DFT results

When an As substitutional on P (3-fold site) in Mg2LaZnP3 (space group #194) (1/18 substitution) is calculated with LDA (remark: doubtful: it includes the strain energy of another functional's geometry), the substitutional energy is 0.13 eV.

When a Rh substitutional on Ir in Ir2CoGa4 (space group #166) (1/8 substitution) is calculated with HSE06 (remark: doubtful: it includes the strain energy of another functional's geometry), the substitutional energy is -0.44 eV.

When a Sb substitutional on Sn in TiSnTe4 (space group #82) (1/5 substitution) is calculated with MACE-MPA-0 (machine-learned potential), the substitutional energy is 0.61 eV.

When Ag substituting for Cu in VCuGa2 (space group P4/mmm) (1 in 8) is calculated with optB86b-vdW (remark: doubtful: it includes the strain energy of another functional's geometry), the substitutional energy is 0.70 eV.

When Na substituting for Sn in rock-salt SnTe (space group Fm-3m) (1 in 16) is calculated with SevenNet-l3i5 (machine-learned potential), the substitutional energy is -1.06 eV.

We ran SevenNet-0 (machine-learned potential) on an As substitutional on S (site 2 of 2) in Cu2HgSnS3Te (space group #8) (1/12 substitution) and found that its substitutional energy is 0.54 eV.

When a Li substitutional on Mg in CaMgLaAg (space group #99) (1/8 substitution) is calculated with HSE06, the substitutional energy is 0.23 eV.

We ran HSE06 on an Ir substitutional on Al in Ti3Al (space group #194) (1/6 substitution) (remark: doubtful: it includes the strain energy of another functional's geometry) and found that its substitutional energy is 0.11 eV.

When C substituting for As (3-fold site) in As2Se3 (space group C2/m) (1 in 12) is calculated with r2SCAN+rVV10 (remark: doubtful), the substitutional energy is 3.28 eV.

When Ta substituting for Cr (14-fold site) in Cr (space group Pm-3n) (1 in 32) is calculated with HSE06, the substitutional energy is 0.56 eV.

We ran mBEEF on Ti substituting for Mg in MgBi2O6 (space group P42/mnm) (1 in 4) and found that its substitutional energy is -2.74 eV.

We ran PBEsol on Ga substituting for Ge (site 2 of 9) in Sn2Ge9Si5 (space group Cm) (1 in 27) and found that its substitutional energy is 0.03 eV.